DFT results

With PBEsol, we obtain for Cu2MnSiSSe3 (No. 8) an E_onset (α = 10 μm⁻¹) of 1.746 eV, an optical reflectivity at a wavelength of 589 nm of 36.82 %, a n at 589 nm of 3.699, a k at 589 nm of 1.158, a n at 193 nm of 2.171 and a k at 193 nm of 1.738. Calculations on Sn2SSeTe2 (No. 3) with PBEsol yield an E_onset (α = 10 μm⁻¹) of 0.979 eV, an optical reflectivity at a wavelength of 589 nm of 52.49 %, a n at 589 nm of 2.942, a k at 589 nm of 3.038, a n at 193 nm of 1.304 and a k at 193 nm of 1.866.